DFT results

According to r²SCAN+rVV10, Ba2GaZrTe5 (Cmc21, #36) has a barium 5d density of states at the Fermi energy per eV per barium atom of 0.082, a gallium 4s density of states at the Fermi energy per eV per gallium atom of 0.30, a gallium 4p density of states at the Fermi energy per eV per gallium atom of 0.12, a zirconium 4d density of states at the Fermi energy per eV per zirconium atom of 1.56, a tellurium 5s density of states at the Fermi energy per eV per tellurium atom of 0.010 and a tellurium 5p density of states at the Fermi energy per eV per tellurium atom of 0.11.
According to r²SCAN+rVV10, KLi2Np3S8 (R3m, #160) has a m*_DOS (electrons) of 4.6 m₀, an effective density of states in the conduction band at 300 K of 2.5e+20 cm^-3, a ΔE to next CB (same spin) of 0.12 eV, an opposite-spin CB edge relative to the overall CB minimum of 1.07 eV, a hole effective mass of 9.6 m₀ and a m*_DOS,h of 7.1 m₀.
According to r²SCAN, CeAm4N5 (R-3m, #166) has a magnetization M of 0.00 μB per atom.
According to r²SCAN+U, CaMoO3 (P-1, #2) has a formation energy per atom of -2.63 eV/atom. Experiment gives CaMoO3 (Pnma) a formation enthalpy of -1238 kJ/mol.
At the HSE06 level, Ba6PTe2I3 (C2/m, #12) shows a computed band gap in the presence of spin-orbit coupling of 0.00 eV.
According to r²SCAN, CsTc(PO4)2 (R-3, #148) has an unscreened plasma frequency of 0.65 eV, a √⟨v_F²⟩ of 1.13 ×10⁵ m/s, an interconnect figure of merit ρλ of 165 ×10⁻¹⁶ Ω m², a minimum plasma energy ħω_p of 0.03 eV, a maximum plasma frequency of 0.79 eV and a ρλ product along the best axis of 110 ×10⁻¹⁶ Ω m².
According to r²SCAN+rVV10, KGaSe2 (C2/c, #15) has a modulus of rigidity (G) of 13.3 GPa, a Young modulus of 34.7 GPa, a lateral contraction ratio ν of 0.31, a crystallographic density D_x of 3.96 g/cm3, a B of 30.1 GPa and an A_U of 1.1.
According to r²SCAN+rVV10, KNaPuCl6 (P-31c) has a formation energy per atom of -2.20 eV/atom.
At the r²SCAN level, ZnIn3 (Pnma, #62) shows a volume per atom of 23.6 Å³ per atom.
According to r²SCAN+rVV10, hydrogen (Pa-3, #205) has a ΔE_hull of 0.0 meV per atom, an energy of cohesion of 2.34 eV/atom and a crystallographic density D_x of 0.14 g/cm3. Experimentally, H2 (hexagonal, P63/mmc) has a density of 0.088 g/cm³ (single crystal, solid hydrogen, below 14.0 K). Experimentally, H2 (solid, P63/mmc) has a cohesive energy of 2.25 eV per atom (heat of atomization at melting point).
According to r²SCAN shifted to the HSE06 gap, NaPbCuF6 (P312, #149) has an ordinary index n_o at 589 nm (E ⊥ c) of 2.14 and a refractive index along the c axis at 589 nm of 2.33.
At the r²SCAN+U level, spinel LiInCr4O8 shows an average electron effective mass of 1.10 m₀.
At the r²SCAN level, AgMgZnF6 (C2/c) shows a shortest Zn–F distance of 1.94 Å, a shortest Mg–F distance of 1.95 Å and a shortest Ag–F distance of 2.12 Å.
At the r²SCAN level, Cs2Sr2NpO6 (C2/m, #12) shows an average electron effective mass of 20.00 m₀.
At the r²SCAN level, Ti3AuZn2 (P4/mmm, #123) shows an absolute local spin moment on Ti including SOC of 0.78 μB.
According to r²SCAN, LaYPt4Ge4 (P4mm, #99) has a number of electrons in occupied 5d states per Pt atom of 8.9, a DOS-weighted average of E − E_F over occupied Pt 5d states of -4.03 eV, a number of electrons in occupied 4s states per Ge atom of 1.4, a DOS-weighted average of E − E_F over occupied Ge 4s states of -9.42 eV, a number of electrons in occupied 4p states per Ge atom of 2.8 and a DOS-weighted average of E − E_F over occupied Ge 4p states of -4.01 eV.
At the r²SCAN+U level, Ca2NiIrO6 (P21/c, #14) shows a stiffness matrix element C44 of 88.1 GPa, a stiffness matrix element C55 of 68.5 GPa, a stiffness matrix element C66 of 67.7 GPa, a stiffness matrix element C15 of 3.9 GPa, a stiffness matrix element C25 of -2.0 GPa and a stiffness matrix element C35 of 5.5 GPa.
At the HSE06 level, Rb3Sc2UTe6 (C2/m, #12) shows a computed band gap of 1.19 eV.
At the GW (G0W0@r²SCAN) level, NaLiS (P4/nmm, #129) shows a computed band gap of 5.35 eV.
According to r²SCAN, Au2ZnSn (P21/m, #11) has a number of electrons in occupied 5p states per Sn atom of 2.7 and a DOS-weighted average of E − E_F over occupied Sn 5p states of -3.65 eV.
At the r²SCAN level, Dy4B4O11F2 (C2/c, #15) shows a bulk modulus B of 161 GPa.
At the r²SCAN+rVV10 shifted to the HSE06 gap level, C15H11ClO2 (P-1, #2) shows a principal refractive index at 589 nm approximately along b* of 1.62, a refractive index at 589 nm in a direction 12° from the a axis of 1.94 and a n (λ = 589 nm, E at 17° to c) of 2.09.
According to r²SCAN, HfNb (P4/nmm, #129) has an intensity reflection coefficient at 450 nm of 48 %, an intensity reflection coefficient at 550 nm of 52 %, an intensity reflection coefficient at 633 nm of 62 % and an intensity reflection coefficient at 650 nm of 63 %.
According to r²SCAN shifted to the HSE06 gap, Li2TaNbO6 (R3, #146) has an energy at which direct absorption first reaches 1 per micrometre of 5.18 eV, a computed excess of the optical onset over the energy gap of 0.06 eV, an energy at which direct absorption first reaches 10 per micrometre of 5.45 eV, a 589 nm absorption coefficient due to k-conserving transitions of 0.00 per μm and a theoretical maximum power conversion efficiency of a 0.5 μm thick solar cell from direct absorption of 0.0 %.